- In6P5As (Cm): PET-MAD-S 1.6 (machine-learned potential) average volume per atom 26.1 Å³ per atom
- Ti<sub>2</sub>CoAl<sub>3</sub> (P4mm), at 2.5 GPa: GGA-PBEsol (V − V<sub>0</sub>)/V<sub>0</sub> -1.867 %
- SbB3P4 (Amm2): GFN1-xTB (tight binding) DOS within ~0.4 eV of E<sub>F</sub> 0.274 states/eV per atom
- SnSSe, two-dimensional crystal: HSE03 (remark: doubtful) ionisation energy 6.72 eV